Relaxed structures from a DFT study of TiCpCl3 adsorbed on Al-terminated Al3Ti(110) precovered with 7.1 CH3 per nm²

They can include metastable forms and reference structures, such as a clean host or a free molecule. Learned potentials proposed many of the starting structures, and made any amorphous part.

A slab (Al66C15Cl3H35Ti19), relaxed in rev-vdW-DF2 with the first 48 atoms held:
138
Lattice="10.842 0 0 -2.7105 12.9145 0 0 0 30" pbc="T T F"
Al 1.355 2.152 6
Al 4.066 2.152 6
Al 6.776 2.152 6
Al 9.487 2.152 6
Al -1.355 6.457 6
Al 1.355 6.457 6
Al 4.066 6.457 6
Al 6.776 6.457 6
Al -1.355 10.762 6
Al 1.355 10.762 6
Al 4.066 10.762 6
Al 6.776 10.762 6
Al 0 0 7.355
Ti 2.711 0 7.355
Al 5.421 0 7.355
Ti 8.132 0 7.355
Ti 0 4.305 7.355
Al 2.71 4.305 7.355
Ti 5.421 4.305 7.355
Al 8.132 4.305 7.355
Al 0 8.61 7.355
Ti 2.711 8.61 7.355
Al 5.421 8.61 7.355
Ti 8.131 8.61 7.355
Al 1.355 2.152 8.71
Al 4.066 2.152 8.71
Al 6.776 2.152 8.71
Al 9.487 2.152 8.71
Al -1.355 6.457 8.71
Al 1.355 6.457 8.71
Al 4.066 6.457 8.71
Al 6.776 6.457 8.71
Al -1.355 10.762 8.71
Al 1.355 10.762 8.71
Al 4.066 10.762 8.71
Al 6.776 10.762 8.71
Ti 0 0 10.066
Al 2.711 0 10.066
Ti 5.421 0 10.066
Al 8.132 0 10.066
Al 0 4.305 10.066
Ti 2.71 4.305 10.066
Al 5.421 4.305 10.066
Ti 8.132 4.305 10.066
Ti 0 8.61 10.066
Al 2.711 8.61 10.066
Ti 5.421 8.61 10.066
Al 8.131 8.61 10.066
Al 9.508 2.174 11.347
Al 1.367 10.768 11.28
Al 1.34 2.156 11.351
Al 1.362 6.446 11.428
Al 4.071 6.422 11.367
Al 9.486 6.428 11.43
Al 4.053 10.785 11.441
Al 6.785 10.771 11.418
Al 4.07 2.163 11.453
Al 6.794 2.188 11.46
Al 6.75 6.473 11.478
Al -1.318 10.735 11.451
Ti 8.166 0.011 12.729
Ti 2.729 8.621 12.716
Ti 8.171 8.625 12.695
Ti 0.01 12.883 12.718
Ti 0.009 4.295 12.765
Ti 5.398 4.332 12.85
Al 5.452 0.093 12.931
Al 2.684 4.241 12.858
Al 0.017 8.543 12.919
Al 5.44 8.73 12.916
Al 8.112 4.357 12.979
Al 8.155 12.753 13.01
Al 1.361 10.777 13.84
Al 1.369 2.036 13.935
Al 9.507 2.068 13.919
Al 4.092 6.543 13.968
Al -1.328 6.477 14.239
Al 1.407 6.546 14.222
Al 4.027 2.058 14.266
Al 6.847 2.162 14.309
Al 6.852 6.776 14.26
Al -1.289 10.652 14.296
Al 6.795 10.737 14.284
Al 4.032 10.873 14.25
H 0.048 4.312 14.921
H 5.19 4.292 15.117
C 0.02 3.208 15.154
C 4.439 5.095 15.351
H 3.513 4.59 15.647
H 0.886 3.05 15.833
H 10.015 3.093 15.864
H 4.859 5.602 16.23
C 9.377 6.044 16.219
C 1.704 6.763 16.215
C 6.508 7.28 16.182
C -0.783 10.185 16.204
C 3.401 10.97 16.177
C 3.832 1.948 16.269
C 7.139 2.217 16.313
H 5.512 7.734 16.312
H 0.226 9.741 16.25
C 6.626 10.79 16.296
H 2.357 11.313 16.282
H 8.534 5.357 16.399
H 2.667 7.254 16.426
H 7.254 8.047 16.437
H 3.897 0.884 16.555
H 8.207 2.143 16.578
H 2.85 2.306 16.618
H -0.555 5.56 16.593
H 0.909 7.402 16.628
H -1.482 9.438 16.614
H 6.278 11.795 16.579
H 3.467 9.977 16.652
H 5.906 10.049 16.666
H 4.028 11.674 16.744
H 6.626 1.36 16.78
H 4.595 2.511 16.822
H 6.746 3.143 16.764
H 1.689 5.803 16.757
H 9.21 6.952 16.815
H 7.595 10.609 16.778
H -0.791 11.077 16.848
Cl 0.475 0.529 16.921
H 6.615 6.451 16.896
H 8.483 0.722 18.429
Cl 0.715 3.465 18.78
Ti 0.584 1.241 19.048
H 7.251 11.494 19.108
C 9.142 0.651 19.291
Cl 2.634 0.64 19.681
C 7.211 12.433 19.655
C 9.415 1.687 20.216
H 9.004 2.692 20.186
C 7.962 12.772 20.807
C 10.371 1.203 21.148
H -2.159 12.134 21.309
H -0.017 1.776 21.954

A slab (Al66C15Cl3H35Ti19, net moment 0.5 μB), relaxed in rev-vdW-DF2 with the first 48 atoms held:
138
Lattice="10.842 0 0 -2.7105 12.9145 0 0 0 30" pbc="T T F"
Al 1.355 2.152 6
Al 4.066 2.152 6
Al 6.776 2.152 6
Al 9.487 2.152 6
Al -1.355 6.457 6
Al 1.355 6.457 6
Al 4.066 6.457 6
Al 6.776 6.457 6
Al -1.355 10.762 6
Al 1.355 10.762 6
Al 4.066 10.762 6
Al 6.776 10.762 6
Al 0 0 7.355
Ti 2.711 0 7.355
Al 5.421 0 7.355
Ti 8.132 0 7.355
Ti 0 4.305 7.355
Al 2.71 4.305 7.355
Ti 5.421 4.305 7.355
Al 8.132 4.305 7.355
Al 0 8.61 7.355
Ti 2.711 8.61 7.355
Al 5.421 8.61 7.355
Ti 8.131 8.61 7.355
Al 1.355 2.152 8.71
Al 4.066 2.152 8.71
Al 6.776 2.152 8.71
Al 9.487 2.152 8.71
Al -1.355 6.457 8.71
Al 1.355 6.457 8.71
Al 4.066 6.457 8.71
Al 6.776 6.457 8.71
Al -1.355 10.762 8.71
Al 1.355 10.762 8.71
Al 4.066 10.762 8.71
Al 6.776 10.762 8.71
Ti 0 0 10.066
Al 2.711 0 10.066
Ti 5.421 0 10.066
Al 8.132 0 10.066
Al 0 4.305 10.066
Ti 2.71 4.305 10.066
Al 5.421 4.305 10.066
Ti 8.132 4.305 10.066
Ti 0 8.61 10.066
Al 2.711 8.61 10.066
Ti 5.421 8.61 10.066
Al 8.131 8.61 10.066
Al 1.352 6.423 11.345
Al 1.372 2.132 11.408
Al 6.793 2.139 11.406
Al 4.079 2.167 11.426
Al 9.52 2.154 11.424
Al 4.078 6.452 11.429
Al -1.388 10.784 11.386
Al 1.358 10.786 11.428
Al 4.063 10.763 11.357
Al 6.757 10.783 11.363
Al 6.809 6.451 11.459
Al -1.344 6.48 11.595
Ti 5.471 4.319 12.73
Ti 2.68 8.627 12.742
Ti 8.108 8.692 12.729
Ti 0.005 12.906 12.725
Ti 5.419 12.9 12.732
Al 8.161 4.235 12.85
Ti 0.086 4.306 12.755
Al 5.418 0.025 12.901
Al 10.822 0.021 12.909
Al 2.775 4.314 12.854
Al 5.396 8.54 12.937
Al -0.013 8.781 12.926
Al 1.311 6.595 13.928
Al 4.076 10.693 14.028
Al 6.744 10.787 14.033
Al 1.382 2.058 14.128
Al 6.796 2.113 14.149
Al 4.101 2.309 14.204
Al 9.497 2.255 14.23
Al 4.047 6.489 14.235
Al 7.022 6.585 14.18
Al -1.378 10.864 14.179
Al 1.392 10.936 14.272
H 0.058 4.283 14.789
C 0.225 5.368 15.064
Al 9.031 8.447 15.216
H -0.752 5.749 15.37
C 1.319 1.325 16.015
C 6.604 1.422 16.037
H 0.853 5.253 15.966
C 7.081 5.75 16.008
H 0.414 0.717 16.141
H 5.655 0.885 16.141
C 3.925 2.851 16.139
H 6.326 4.955 16.104
H 2.199 0.686 16.171
H 7.426 0.718 16.214
C 9.396 2.65 16.214
H 8.069 5.294 16.172
C 3.749 6.402 16.229
C -1.391 10.562 16.24
C 1.593 11.383 16.232
H 3.005 3.434 16.279
H 8.522 3.278 16.427
H 4.779 3.489 16.406
Cl 4.196 9.63 16.405
H -1.472 11.647 16.428
H 2.58 11.835 16.388
H -0.551 3.192 16.547
H 2.906 7.048 16.518
Cl 6.565 11.814 16.491
H 3.538 5.378 16.561
H 0.831 12.107 16.557
H -0.477 10.225 16.733
H 9.311 1.73 16.807
H 3.899 1.998 16.831
H 1.322 2.105 16.788
H 6.641 2.223 16.79
H 6.908 6.492 16.803
H 4.638 6.761 16.767
H 0.096 7.726 16.793
H 8.586 10.147 16.783
C -1.005 7.688 16.877
H 1.534 10.487 16.868
H -1.291 6.655 17.106
H -1.294 8.309 17.735
Ti 5.519 10.49 18.079
H 3.642 12.84 18.185
Cl 6.916 8.796 18.539
C 4.116 12.169 18.897
H 2.649 10.489 19.064
H 8.77 0.288 19.312
C 3.598 10.928 19.358
C 5.398 12.357 19.486
C 4.555 10.353 20.231
C 5.666 11.235 20.31
H 4.481 9.38 20.71
H 6.585 11.05 20.861

A slab (Al66C15Cl3H35Ti19), relaxed in rev-vdW-DF2 with the first 48 atoms held:
138
Lattice="10.842 0 0 -2.7105 12.9145 0 0 0 30" pbc="T T F"
Al 1.355 2.152 6
Al 4.066 2.152 6
Al 6.776 2.152 6
Al 9.487 2.152 6
Al -1.355 6.457 6
Al 1.355 6.457 6
Al 4.066 6.457 6
Al 6.776 6.457 6
Al -1.355 10.762 6
Al 1.355 10.762 6
Al 4.066 10.762 6
Al 6.776 10.762 6
Al 0 0 7.355
Ti 2.711 0 7.355
Al 5.421 0 7.355
Ti 8.132 0 7.355
Ti 0 4.305 7.355
Al 2.71 4.305 7.355
Ti 5.421 4.305 7.355
Al 8.132 4.305 7.355
Al 0 8.61 7.355
Ti 2.711 8.61 7.355
Al 5.421 8.61 7.355
Ti 8.131 8.61 7.355
Al 1.355 2.152 8.71
Al 4.066 2.152 8.71
Al 6.776 2.152 8.71
Al 9.487 2.152 8.71
Al -1.355 6.457 8.71
Al 1.355 6.457 8.71
Al 4.066 6.457 8.71
Al 6.776 6.457 8.71
Al -1.355 10.762 8.71
Al 1.355 10.762 8.71
Al 4.066 10.762 8.71
Al 6.776 10.762 8.71
Ti 0 0 10.066
Al 2.711 0 10.066
Ti 5.421 0 10.066
Al 8.132 0 10.066
Al 0 4.305 10.066
Ti 2.71 4.305 10.066
Al 5.421 4.305 10.066
Ti 8.132 4.305 10.066
Ti 0 8.61 10.066
Al 2.711 8.61 10.066
Ti 5.421 8.61 10.066
Al 8.131 8.61 10.066
Al 1.333 2.154 11.345
Al 1.38 10.772 11.331
Al 9.502 2.175 11.353
Al 1.365 6.447 11.429
Al 4.072 6.418 11.364
Al 9.49 6.435 11.434
Al -1.324 10.739 11.447
Al 4.049 10.777 11.377
Al 6.774 10.769 11.43
Al 4.065 2.159 11.45
Al 6.789 2.192 11.454
Al 6.756 6.47 11.476
Ti 8.149 0.017 12.727
Ti 2.742 8.588 12.699
Ti 8.169 8.635 12.712
Ti -0.001 12.873 12.714
Ti 0.006 4.297 12.767
Ti 5.394 4.324 12.844
Al 5.44 0.106 12.88
Al 2.681 4.236 12.862
Al 5.445 8.694 12.902
Al 8.111 4.367 12.974
Al 0.03 8.58 12.953
Al 8.142 12.74 13.032
Al 1.367 2.046 13.919
Al 9.499 2.065 13.928
Al 1.397 10.818 13.949
Al 4.093 6.517 13.97
Al 4.034 10.853 14.038
Al -1.327 6.483 14.243
Al 1.407 6.551 14.229
Al 4.021 2 14.264
Al 6.835 2.197 14.301
Al 6.85 6.768 14.265
Al -1.296 10.664 14.335
Al 6.751 10.731 14.323
H 0.057 4.305 14.936
H 5.159 4.253 15.115
C 0.027 3.2 15.16
C 4.422 5.067 15.357
H 3.486 4.573 15.648
H 0.899 3.03 15.83
C 2.854 10.748 15.797
H 10.027 3.073 15.871
H 1.788 10.925 16.067
C 3.929 1.655 16.249
H 4.851 5.561 16.239
C 9.381 6.067 16.228
C 1.708 6.746 16.225
C 6.494 7.266 16.188
H 3.099 9.769 16.241
C 7.105 2.355 16.302
H 5.491 7.703 16.316
H -0.079 9.508 16.34
C -0.918 10.221 16.276
C 6.323 10.79 16.305
H 8.526 5.402 16.421
H 2.686 7.205 16.442
H 7.229 8.043 16.447
H 3.373 11.55 16.352
H 2.993 1.123 16.472
H 8.061 2.857 16.531
H 5.92 11.788 16.544
H 4.756 0.993 16.551
H -0.557 5.569 16.601
H 0.931 7.402 16.648
H 5.582 10.03 16.593
H 7.137 1.347 16.75
H -1.785 9.732 16.746
H 6.308 2.929 16.798
H 1.667 5.784 16.761
H 9.235 6.987 16.813
Cl 0.261 0.487 16.918
H 3.968 2.559 16.875
H 6.61 6.437 16.901
H 7.224 10.631 16.914
H -0.666 11.117 16.866
H 8.514 1.57 18.63
Cl 1.269 3.361 18.627
Ti 0.672 1.226 19
H 6.671 11.981 19.125
C 9.188 1.276 19.432
Cl 2.579 0.201 19.539
C 6.934 12.869 19.696
C 9.809 2.147 20.36
H 9.694 3.227 20.394
C 10.548 0.014 20.784
C -0.18 1.372 21.188
H -2.449 12.093 21.2
H 0.477 1.754 21.965

A slab (Al66C15Cl3H35Ti19), relaxed in rev-vdW-DF2 with the first 48 atoms held:
138
Lattice="10.842 0 0 -2.7105 12.9145 0 0 0 30" pbc="T T F"
Al 1.355 2.152 6
Al 4.066 2.152 6
Al 6.776 2.152 6
Al 9.487 2.152 6
Al -1.355 6.457 6
Al 1.355 6.457 6
Al 4.066 6.457 6
Al 6.776 6.457 6
Al -1.355 10.762 6
Al 1.355 10.762 6
Al 4.066 10.762 6
Al 6.776 10.762 6
Al 0 0 7.355
Ti 2.711 0 7.355
Al 5.421 0 7.355
Ti 8.132 0 7.355
Ti 0 4.305 7.355
Al 2.71 4.305 7.355
Ti 5.421 4.305 7.355
Al 8.132 4.305 7.355
Al 0 8.61 7.355
Ti 2.711 8.61 7.355
Al 5.421 8.61 7.355
Ti 8.131 8.61 7.355
Al 1.355 2.152 8.71
Al 4.066 2.152 8.71
Al 6.776 2.152 8.71
Al 9.487 2.152 8.71
Al -1.355 6.457 8.71
Al 1.355 6.457 8.71
Al 4.066 6.457 8.71
Al 6.776 6.457 8.71
Al -1.355 10.762 8.71
Al 1.355 10.762 8.71
Al 4.066 10.762 8.71
Al 6.776 10.762 8.71
Ti 0 0 10.066
Al 2.711 0 10.066
Ti 5.421 0 10.066
Al 8.132 0 10.066
Al 0 4.305 10.066
Ti 2.71 4.305 10.066
Al 5.421 4.305 10.066
Ti 8.132 4.305 10.066
Ti 0 8.61 10.066
Al 2.711 8.61 10.066
Ti 5.421 8.61 10.066
Al 8.131 8.61 10.066
Al 9.472 2.162 11.28
Al 1.392 10.757 11.349
Al 4.052 10.771 11.347
Al 4.068 2.148 11.427
Al 1.372 6.45 11.427
Al 4.075 6.42 11.377
Al 9.482 6.445 11.422
Al -1.319 10.745 11.43
Al 6.776 10.786 11.434
Al 1.333 2.128 11.457
Al 6.78 2.19 11.457
Al 6.753 6.489 11.463
Ti 8.141 0.023 12.715
Ti -0.022 4.299 12.711
Ti 2.753 8.577 12.716
Ti 8.174 8.675 12.744
Ti 0.015 12.866 12.725
Ti 5.393 4.326 12.839
Al 5.445 0.079 12.858
Al 2.662 4.218 12.904
Al 8.099 4.381 12.947
Al 5.459 8.677 12.927
Al 0.036 8.58 12.971
Al -2.683 12.815 12.992
Al 9.482 2.145 13.836
Al 4.084 6.499 13.998
Al 1.41 10.823 13.963
Al 4.069 10.833 13.956
Al 4.046 2.023 14.183
Al -1.305 6.415 14.201
Al 1.403 6.495 14.243
Al 6.863 6.693 14.214
Al 1.29 2.191 14.273
Al 6.831 2.192 14.273
Al -1.284 10.702 14.32
Al 6.755 10.777 14.305
H 5.197 4.277 15.172
C 4.476 5.099 15.425
C 2.744 10.393 15.627
H 3.542 4.615 15.743
H 2.672 9.321 15.863
C 4.128 1.422 16.116
C 9.389 5.771 16.119
C 6.648 7.328 16.117
C 7.239 2.341 16.245
H 3.649 10.77 16.152
H 1.952 10.929 16.19
H 3.264 0.776 16.329
H 5.04 0.832 16.285
C 0.97 2.218 16.264
H -0.621 5.081 16.323
H 8.451 5.219 16.271
H 4.929 5.614 16.284
C 1.612 6.655 16.253
H 5.688 7.853 16.251
H 7.455 8.054 16.308
C -0.977 10.364 16.294
C 6.566 11.198 16.275
H 8.216 2.825 16.405
H -0.128 9.667 16.406
H 0.003 2.683 16.509
H 2.591 7.071 16.539
H 5.7 11.856 16.458
H 0.828 7.327 16.637
H 7.458 11.741 16.626
H 0.968 1.195 16.673
H 7.284 1.344 16.713
H 4.122 2.257 16.832
H 1.757 2.789 16.782
H 6.481 2.938 16.777
H 1.496 5.679 16.751
H 9.428 6.597 16.845
H -1.856 9.895 16.762
H -0.739 11.29 16.844
H 6.723 6.534 16.875
H 6.448 10.292 16.89
Cl 4.118 8.865 18.601
H 0.016 9.495 18.765
Cl 2.21 11.816 18.899
H 1.582 7.317 19.021
C 0.541 9.184 19.665
C 1.366 8.042 19.802
Ti 2.758 9.952 20.008
C 0.568 9.895 20.897
C 1.914 8.051 21.112
H 0.068 10.84 21.095
H 2.631 7.337 21.509
Cl 4.137 10.661 21.606
C 1.407 9.19 21.793
H 1.663 9.493 22.803

A slab (Al66C15Cl3H35Ti19, net moment 0.2 μB), relaxed in rev-vdW-DF2 with the first 48 atoms held:
138
Lattice="10.842 0 0 -2.7105 12.9145 0 0 0 30" pbc="T T F"
Al 1.355 2.152 6
Al 4.066 2.152 6
Al 6.776 2.152 6
Al 9.487 2.152 6
Al -1.355 6.457 6
Al 1.355 6.457 6
Al 4.066 6.457 6
Al 6.776 6.457 6
Al -1.355 10.762 6
Al 1.355 10.762 6
Al 4.066 10.762 6
Al 6.776 10.762 6
Al 0 0 7.355
Ti 2.711 0 7.355
Al 5.421 0 7.355
Ti 8.132 0 7.355
Ti 0 4.305 7.355
Al 2.71 4.305 7.355
Ti 5.421 4.305 7.355
Al 8.132 4.305 7.355
Al 0 8.61 7.355
Ti 2.711 8.61 7.355
Al 5.421 8.61 7.355
Ti 8.131 8.61 7.355
Al 1.355 2.152 8.71
Al 4.066 2.152 8.71
Al 6.776 2.152 8.71
Al 9.487 2.152 8.71
Al -1.355 6.457 8.71
Al 1.355 6.457 8.71
Al 4.066 6.457 8.71
Al 6.776 6.457 8.71
Al -1.355 10.762 8.71
Al 1.355 10.762 8.71
Al 4.066 10.762 8.71
Al 6.776 10.762 8.71
Ti 0 0 10.066
Al 2.711 0 10.066
Ti 5.421 0 10.066
Al 8.132 0 10.066
Al 0 4.305 10.066
Ti 2.71 4.305 10.066
Al 5.421 4.305 10.066
Ti 8.132 4.305 10.066
Ti 0 8.61 10.066
Al 2.711 8.61 10.066
Ti 5.421 8.61 10.066
Al 8.131 8.61 10.066
Al -1.316 6.463 11.327
Al 4.062 10.767 11.327
Al 1.345 2.144 11.432
Al 4.073 2.145 11.418
Al 6.808 2.122 11.354
Al 1.356 6.499 11.407
Al 6.799 6.454 11.437
Al -1.373 10.77 11.431
Al 1.366 10.768 11.441
Al 6.757 10.764 11.374
Al 9.491 2.169 11.462
Al 4.046 6.436 11.498
Ti 2.71 0 12.719
Ti 5.508 4.249 12.683
Ti 8.14 8.625 12.728
Al 5.394 0.016 12.797
Ti 8.114 0.03 12.829
Ti 0.065 4.351 12.77
Ti 2.711 8.622 12.831
Al -0.009 8.754 12.821
Al 2.771 4.258 12.929
Al 8.203 4.36 12.882
Al -0.003 0.025 12.992
Al 5.444 8.433 13.09
Al -1.295 6.57 13.899
Al 4.108 10.685 13.917
Al 6.816 2.274 13.966
Al 1.447 6.474 14.002
Al 6.775 10.758 14.046
Al 1.43 2.078 14.207
Al 9.582 2.318 14.23
Al 4.151 2.294 14.278
Al 4.249 6.114 14.306
Al 6.917 6.428 14.312
Al -1.345 10.764 14.257
Al 1.401 11.083 14.307
H 0.038 4.395 15.077
H 2.555 8.809 15.063
H 5.097 12.866 15.104
C 7.048 0.753 15.279
C -0.086 5.488 15.284
C 1.914 7.93 15.313
H 6.094 0.268 15.504
H 0.955 8.334 15.662
H -1.007 5.541 15.898
H 0.71 5.76 16.002
C -1.306 10.049 16.148
H 7.408 1.266 16.181
C 1.363 1.54 16.159
C 9.264 2.676 16.207
H 2.436 7.466 16.16
C 4.432 2.266 16.28
C 3.998 5.741 16.268
C 7.222 6.398 16.312
H -0.44 9.394 16.309
H 8.63 9.449 16.32
C 1.601 11.27 16.306
H 2.203 0.865 16.369
H 0.434 0.994 16.367
H 8.342 3.255 16.384
H 5.404 2.712 16.545
H 4.762 5.002 16.548
H 3.015 5.296 16.494
H 10.101 3.249 16.628
H 8.181 6.854 16.606
H 2.576 11.709 16.562
Cl 6.902 11.769 16.627
H 4.392 1.248 16.694
H 7.182 5.372 16.712
H 0.809 11.931 16.689
H 9.204 1.737 16.774
H 1.427 2.399 16.844
H 3.65 2.862 16.769
H 6.435 6.989 16.805
Cl 4.537 9.486 16.818
H 1.529 10.306 16.828
H 4.141 6.629 16.901
H -1.273 10.848 16.903
H 6.713 0.119 18.003
Ti 5.824 10.623 18.291
C 4.411 12.436 18.814
Cl 7.294 9.13 19.052
H 2.88 10.829 19.051
H 9.071 0.538 19.248
C 3.82 11.273 19.369
C 5.657 12.654 19.467
C 4.699 10.766 20.359
C 5.83 11.624 20.425
H 4.558 9.854 20.934
H 6.7 11.479 21.059

A slab (Al66C15Cl3H35Ti19), relaxed in rev-vdW-DF2 with the first 48 atoms held:
138
Lattice="10.842 0 0 -2.7105 12.9145 0 0 0 30" pbc="T T F"
Al 1.355 2.152 6
Al 4.066 2.152 6
Al 6.776 2.152 6
Al 9.487 2.152 6
Al -1.355 6.457 6
Al 1.355 6.457 6
Al 4.066 6.457 6
Al 6.776 6.457 6
Al -1.355 10.762 6
Al 1.355 10.762 6
Al 4.066 10.762 6
Al 6.776 10.762 6
Al 0 0 7.355
Ti 2.711 0 7.355
Al 5.421 0 7.355
Ti 8.132 0 7.355
Ti 0 4.305 7.355
Al 2.71 4.305 7.355
Ti 5.421 4.305 7.355
Al 8.132 4.305 7.355
Al 0 8.61 7.355
Ti 2.711 8.61 7.355
Al 5.421 8.61 7.355
Ti 8.131 8.61 7.355
Al 1.355 2.152 8.71
Al 4.066 2.152 8.71
Al 6.776 2.152 8.71
Al 9.487 2.152 8.71
Al -1.355 6.457 8.71
Al 1.355 6.457 8.71
Al 4.066 6.457 8.71
Al 6.776 6.457 8.71
Al -1.355 10.762 8.71
Al 1.355 10.762 8.71
Al 4.066 10.762 8.71
Al 6.776 10.762 8.71
Ti 0 0 10.066
Al 2.711 0 10.066
Ti 5.421 0 10.066
Al 8.132 0 10.066
Al 0 4.305 10.066
Ti 2.71 4.305 10.066
Al 5.421 4.305 10.066
Ti 8.132 4.305 10.066
Ti 0 8.61 10.066
Al 2.711 8.61 10.066
Ti 5.421 8.61 10.066
Al 8.131 8.61 10.066
Al 9.481 2.159 11.282
Al 4.083 6.445 11.323
Al 1.349 10.752 11.28
Al 4.076 2.134 11.435
Al 6.776 2.182 11.447
Al 1.361 6.451 11.442
Al 6.748 6.496 11.444
Al 4.055 10.785 11.446
Al 6.79 10.78 11.437
Al 1.357 2.135 11.453
Al 9.454 6.441 11.456
Al -1.34 10.72 11.467
Ti 8.142 0.051 12.703
Ti 0.005 4.271 12.696
Ti 2.697 8.612 12.709
Ti 0.021 12.879 12.715
Ti 5.411 4.306 12.793
Al 5.454 0.044 12.933
Al 8.127 4.336 12.889
Ti 8.099 8.595 12.858
Al 5.38 8.755 12.894
Al -2.671 12.886 12.918
Al 2.699 4.231 12.993
Al -0.019 8.488 13.004
Al 1.361 10.752 13.835
Al 9.502 2.149 13.851
Al 4.055 6.517 13.881
Al 6.765 6.479 14.088
Al 4.053 2.045 14.205
Al 6.738 10.937 14.193
Al 1.299 2.162 14.289
Al 6.844 2.157 14.267
Al -1.255 6.214 14.259
Al 1.429 6.412 14.269
Al -1.288 10.783 14.268
Al 4.001 10.775 14.28
H 5.249 4.312 15.113
H 7.975 8.774 15.123
C 5.286 5.415 15.303
C 7.268 7.952 15.395
H 6.336 8.431 15.73
H 4.381 5.629 15.912
H 6.097 5.569 16.041
C 4.151 1.454 16.139
C 6.847 11.479 16.14
C 7.261 2.402 16.23
C 9.389 5.734 16.211
C -0.888 10.458 16.225
H 5.072 0.88 16.314
C 0.971 2.191 16.28
C 1.656 6.672 16.261
H 7.746 7.465 16.256
H 0.02 9.837 16.32
C 3.674 10.665 16.271
H 7.768 12.053 16.322
H 3.299 0.792 16.351
H 8.218 2.932 16.369
H -0.706 4.951 16.421
H 5.996 12.139 16.362
H -0.039 2.554 16.527
H 8.4 5.315 16.454
H 2.629 7.127 16.507
H 2.689 10.217 16.483
H 0.872 7.352 16.63
H 1.085 1.188 16.719
H 7.359 1.417 16.716
H -1.706 9.939 16.746
H -0.696 11.412 16.744
H 3.7 11.664 16.735
H 4.125 2.295 16.848
H 1.696 2.862 16.77
H 6.483 2.97 16.765
H 1.574 5.715 16.799
H 4.438 10.038 16.757
H 6.821 10.628 16.838
H -1.26 6.578 16.892
Cl 5.367 7.575 18.29
Cl 3.695 4.505 18.633
H 2.415 8.553 18.653
H 1.223 6.2 19.187
C 2.495 7.991 19.581
Ti 4.207 6.361 19.776
C 1.87 6.753 19.861
C 3.302 8.339 20.698
H 3.945 9.213 20.768
C 2.295 6.329 21.15
Cl 5.761 5.669 21.214
H 2.032 5.39 21.631
C 3.169 7.319 21.671
H 3.686 7.273 22.624

A slab (Al66C15Cl3H35Ti19), relaxed in rev-vdW-DF2 with the first 48 atoms held:
138
Lattice="10.842 0 0 -2.7105 12.9145 0 0 0 30" pbc="T T F"
Al 1.355 2.152 6
Al 4.066 2.152 6
Al 6.776 2.152 6
Al 9.487 2.152 6
Al -1.355 6.457 6
Al 1.355 6.457 6
Al 4.066 6.457 6
Al 6.776 6.457 6
Al -1.355 10.762 6
Al 1.355 10.762 6
Al 4.066 10.762 6
Al 6.776 10.762 6
Al 0 0 7.355
Ti 2.71 0 7.355
Al 5.421 0 7.355
Ti 8.132 0 7.355
Ti 0 4.305 7.355
Al 2.71 4.305 7.355
Ti 5.421 4.305 7.355
Al 8.132 4.305 7.355
Al 0 8.61 7.355
Ti 2.71 8.61 7.355
Al 5.421 8.61 7.355
Ti 8.132 8.61 7.355
Al 1.355 2.152 8.71
Al 4.066 2.152 8.71
Al 6.776 2.152 8.71
Al 9.487 2.152 8.71
Al -1.355 6.457 8.71
Al 1.355 6.457 8.71
Al 4.066 6.457 8.71
Al 6.776 6.457 8.71
Al -1.355 10.762 8.71
Al 1.355 10.762 8.71
Al 4.066 10.762 8.71
Al 6.776 10.762 8.71
Ti 0 0 10.066
Al 2.71 0 10.066
Ti 5.421 0 10.066
Al 8.132 0 10.066
Al 0 4.305 10.066
Ti 2.71 4.305 10.066
Al 5.421 4.305 10.066
Ti 8.132 4.305 10.066
Ti 0 8.61 10.066
Al 2.71 8.61 10.066
Ti 5.421 8.61 10.066
Al 8.132 8.61 10.066
Al 9.479 2.158 11.281
Al 1.364 10.758 11.282
Al 4.078 2.138 11.438
Al 1.364 6.447 11.417
Al 4.074 6.421 11.377
Al 9.472 6.437 11.423
Al -1.323 10.742 11.438
Al 4.061 10.773 11.45
Al 6.785 10.795 11.417
Al 1.346 2.129 11.455
Al 6.786 2.185 11.465
Al 6.748 6.498 11.455
Ti 8.155 0.019 12.722
Ti -0.019 4.289 12.707
Ti 2.724 8.595 12.711
Ti 8.163 8.667 12.738
Ti 0.022 12.862 12.718
Ti 5.396 4.325 12.844
Al 5.464 0.035 12.931
Al 2.666 4.21 12.911
Al 8.102 4.365 12.949
Al 0.012 8.527 12.94
Al 5.438 8.713 12.929
Al -2.671 12.844 12.949
Al 9.488 2.143 13.842
Al 1.375 10.751 13.841
Al 4.078 6.513 13.996
Al 4.047 2.031 14.187
Al -1.304 6.368 14.218
Al 1.395 6.471 14.2
Al 6.856 6.64 14.166
Al 6.792 10.798 14.229
Al 1.292 2.17 14.279
Al 6.836 2.169 14.283
Al -1.285 10.663 14.3
Al 4.023 10.754 14.272
H 5.21 4.295 15.172
C 4.497 5.126 15.426
H 3.568 4.647 15.764
C 6.672 7.402 16.029
C 4.118 1.435 16.12
H 5.705 7.916 16.149
C 6.856 11.45 16.145
C 9.419 5.827 16.166
C 1.645 6.796 16.178
H 7.47 8.15 16.165
H 3.255 0.786 16.328
H 5.03 0.844 16.292
C 0.95 2.228 16.264
C 7.239 2.37 16.25
H 8.5 5.252 16.346
H 4.961 5.643 16.279
C -0.873 10.385 16.259
C 3.682 10.644 16.258
H 7.79 12.001 16.33
H 6.019 12.138 16.331
H 8.206 2.879 16.401
H -0.565 5.178 16.399
H 2.568 7.355 16.395
H 0.052 9.792 16.362
H -0.035 2.667 16.493
H 0.793 7.391 16.541
H 2.712 10.172 16.48
H 0.979 1.217 16.7
H 7.306 1.384 16.736
H 1.679 5.849 16.739
H 3.684 11.649 16.709
H 4.106 2.275 16.83
H 1.712 2.84 16.771
H 6.467 2.96 16.77
H 6.771 6.65 16.826
H 9.428 6.691 16.848
H -1.682 9.839 16.768
H 4.462 10.045 16.754
H -0.718 11.343 16.781
H 6.794 10.618 16.862
Cl 3.192 4.28 18.886
H 0.439 5.701 18.868
Cl 4.365 7.604 18.892
H 1.355 8.232 18.869
C 0.851 6.231 19.723
C 1.328 7.563 19.725
Ti 3.192 6.149 20.11
C 1.06 5.688 21.02
C 1.832 7.847 21.023
H 0.844 4.667 21.324
H 2.313 8.773 21.329
Cl 4.568 5.659 21.792
C 1.653 6.693 21.826
H 1.965 6.58 22.859
